## Hg3STe2 (space group Imm2, No. 44)
PBEsol+D3(BJ) results
G_VRH: 12.34 GPa
E_VRH: 34.35 GPa
transverse sound velocity vt of the polycrystalline aggregate: 1.247 km/s
Debye temperature derived from elastic moduli: 133.6 K

## CuInSiTe3Se (space group P1, No. 1)
r2SCAN results
lowest q = 0 optical phonon frequency ν_opt (minus sign if imaginary): 57.14 cm⁻¹

## NbAlN2 (space group I41/amd, No. 141)
SG4 results
electronic density of states near the Fermi level (within about 0.2 eV): 0.212 states/eV per atom

## InAlGa2Se6 (space group Cm)
HSE06 results
lowest q = 0 optical phonon frequency ν_opt (minus sign if imaginary): 50.52 cm⁻¹

## Ag2B2SeTe3 (space group C2, No. 5), biaxially strained by +3% in the (001) plane
r2SCAN results
lattice parameter a: 11.74 Å
cell parameter along the b axis: 6.337 Å
c-axis length: 5.845 Å
ρ_calc: 6.180 g/cm³
mean distance to the closest neighbouring atom: 2.339 Å
minimum first-shell coordination distance d_min of B: 2.108 Å

## Cd4AsPAt2 (space group I-4, No. 82)
PET-MAD-S 1.6+D3(BJ) (machine-learned potential) results
formation energy per atom: -0.4 eV atom⁻¹

## V3TaRu2 (space group P4/mmm, No. 123)
HSE06 results
remark: doubtful: it includes the strain energy of another functional's geometry
formation energy per atom: -0.3 eV atom⁻¹

## La3Fe6SiGe2 (space group C2/m)
r2SCAN results
electronic density of states near the Fermi level (within about 0.4 eV): 0.776 states/eV per atom
near-EF spin polarization: -23.31 %
highest zone-center phonon frequency of the computed cell: 381.1 cm⁻¹
maximum spin magnetic moment on a single atom: 2.324 μ_B
mixing energy relative to LaFe2Si and LaFe2Ge in the R-3m structure: 0.124 meV atom⁻¹

## rhombohedral BiAlO3, applied [1-100]–[11-20] shear of +2.25%
DD-RSH-CAM results
calculated lowest direct band-gap energy E_dir: 4.585 eV

## zinc-blende ZnSe (space group F-43m, No. 216), +1.5% axial strain in the [111] direction
LDA results
calculated bandgap energy: 1.0 eV
expt.: unstrained ZnSe (F-43m): band gap 2.7 eV (bulk)

## Hf2SnS6 (space group P-3m1), at 1.5 GPa
optB88-vdW results
lowest q = 0 optical phonon frequency ν_opt (minus sign if imaginary): 14.77 cm⁻¹

## GeBi2Te4 (space group R-3m)
HSE06 results
calculated bandgap energy: 1.0 eV
expt.: band gap 0.18 eV

## Tl2ZrBr5I (space group I4mm)
evGW@r2SCAN results
calculated bandgap energy: 5.0 eV

## KHfO3 (space group C2/m, No. 12)
r2SCAN-L results
calculated bandgap energy: 3.6 eV

## La2BiO2 (space group I4/mmm, No. 139), biaxially strained by +1.6% in the (001) plane
WC results
electronic density of states near the Fermi level (within about 0.2 eV): 0.170 states/eV per atom

## MgScHf (space group P4/nmm, No. 129)
r2SCAN results
formation energy per atom: 0.0 eV atom⁻¹